First-principles data

At the MACE-MPA-0 (machine-learned potential) level, ordered Mg<sub>0.5</sub>Cd<sub>0.5</sub>In<sub>2</sub>O<sub>4</sub> (No. 216) shows a shear modulus (Hill average) of 50.33 GPa, a Young's modulus (Hill average) of 133.1 GPa, an elastic constant C11 of 171.5 GPa, an elastic constant C12 of 101.9 GPa, an elastic constant C44 of 64.44 GPa and a Poisson's ratio (Hill average) of 0.323.